rMS-RPBEl predicts that Cs2PbSbH (P2_1/m) has a mean electron effective mass of 0.18 electron masses.
DFT-HSE06 predicts that a (100) slab of GaAlNAs (Pmn2_1) (thickness t = 6.9 Å) (remark: doubtful: it includes the strain energy of another functional's geometry) has a surface energy of 0.65 J/m².
DFT-PBEsol gives a (010) slab of Y3Ag2Si4 (C2/m) (thickness t = 6.3 Å) a work function of 3.94 eV.
N12-SX predicts that a thin (111)-oriented layer of Cs2MnBr6 (roughly 12 angstroms thick, using the ordered phase's crystallographic axes, outermost cesium atoms replaced by thallium) has a theoretical band gap of 1.94 eV.